First-principles data

BaZnAsF (P4/nmm)
functional: r2SCAN
splitting of the top two valence bands: 0.00 eV

Cl₈Ga₂InTl (P3̄)
functional: r2SCAN+rVV10
splitting of the top two valence bands: 1.20 eV

As₂Cs₂LiSc (Ibam)
functional: r2SCAN+rVV10
splitting of the top two valence bands: 0.64 eV

C₈H₂₄Cl₂N₄ (P2₁/c)
functional: r2SCAN+rVV10
splitting of the top two valence bands: 0.00 eV

BaIn₂P₂ (P6₃/mmc)
functional: r2SCAN+rVV10
splitting of the top two valence bands: 1.05 eV

Cs₂F₇Nb (C2/c)
functional: r2SCAN
splitting of the top two valence bands: 0.00 eV

LiNaO₄Zn₃ (Cm)
functional: r2SCAN
splitting of the top two valence bands: 0.00 eV

ClFGe (P1)
functional: r2SCAN+rVV10
splitting of the top two valence bands: 0.24 eV

Ag₂Ba₂Se₂Te (C2/m)
functional: r2SCAN+rVV10
splitting of the top two valence bands: 0.01 eV

Ca₂F₉HgK₃ (P3̄m1)
functional: r2SCAN
splitting of the top two valence bands: 0.00 eV

CeCdAsN (P4/nmm)
functional: r2SCAN
splitting of the top two valence bands: 0.00 eV

C₃₆H₂₆S₄ (P1̄)
functional: r2SCAN+rVV10
splitting of the top two valence bands: 0.30 eV

BF₄In (Pmn2₁)
functional: r2SCAN
splitting of the top two valence bands: 0.00 eV

Cl₄H₂ScY (P6̄m2)
functional: r2SCAN+rVV10
splitting of the top two valence bands: 0.55 eV

As₃BaCuSi₂ (Pnma)
functional: r2SCAN
splitting of the top two valence bands: 0.00 eV

BeGeNa₂S₄ (I4̄)
functional: r2SCAN
splitting of the top two valence bands: 0.48 eV

C₁₆H₁₃N₃S (P1̄)
functional: r2SCAN+rVV10
splitting of the top two valence bands: 0.01 eV

Cl₆Fr₂S (Fm3̄m)
functional: r2SCAN+rVV10
splitting of the top two valence bands: 0.31 eV

F₇Hg₃Rb (C2/m)
functional: r2SCAN
splitting of the top two valence bands: 0.15 eV

perovskite GaO₃Y
functional: r2SCAN
splitting of the top two valence bands: 0.00 eV

Al₁₀B₁₂Ba₈O₄₁ (P1̄)
functional: r2SCAN
splitting of the top two valence bands: 0.00 eV

BaSb₂Te₄ (Fdd2)
functional: r2SCAN+rVV10
splitting of the top two valence bands: 0.11 eV

Bi₂ErK₃S₆ (C2/m)
functional: r2SCAN+rVV10
splitting of the top two valence bands: 0.21 eV

C15H16O4S (P-1)
functional: r2SCAN+rVV10
splitting of the top two valence bands: 0.18 eV

AgCl₄CsCu₂ (I222)
functional: r2SCAN+rVV10
splitting of the top two valence bands: 0.59 eV

CuS₃ScSn (Cmc2₁)
functional: r2SCAN
splitting of the top two valence bands: 0.06 eV

AuCdFrS₂ (Cmme)
functional: r2SCAN+rVV10
splitting of the top two valence bands: 0.14 eV

AgAsCeO₅ (C2/c)
functional: r2SCAN
splitting of the top two valence bands: 0.00 eV

In₃PaSe₆Sr₂ (C2/m)
functional: r2SCAN+rVV10
splitting of the top two valence bands: 0.40 eV

Na7Y2(P3O10)(P2O7)2 (P2/c)
functional: r2SCAN
splitting of the top two valence bands: 0.00 eV

AcAs₂Li₂Na (P3̄m1)
functional: r2SCAN
splitting of the top two valence bands: 0.03 eV

ordered CaGe₀.₅Si₀.₅N₂ (I4̄)
functional: r2SCAN
splitting of the top two valence bands: 0.00 eV